Simulation summary

Calculations on CaGe4O9 (C2) with LAK yield a computed E_g of 4.15 eV.